{"compound": "atomic H on the Mo(100) surface", "system": "the most weakly bound atom of an adsorbed layer of 15.1 H atoms/nm² (12 per cell), with the others left on the surface, most stable site", "method": "rev-vdW-DF2", "lowest of the three H normal-mode frequencies in a rigid host [cm^-1]": 562, "median of the three hydrogen vibration frequencies in the rigid-lattice approximation [cm^-1]": 1008, "H vibrational frequency (highest of three modes, frozen lattice) [cm^-1]": 1370}